First-principles data

Crystal  System  Method  Remark  Molecular adsorption energy (negative if bound) [eV]
clean Mo(110)  triisobutylaluminium adsorbed on a full inhibitor layer of butanethiol (bound by BuSH → C4H9S* + ½ H2; 5.9 per nm²), less one molecule per cell,, cell footprint 1.54 nm²  rev-vdW-DF2//r2SCAN+rVV10  not checked against measurements  -0.64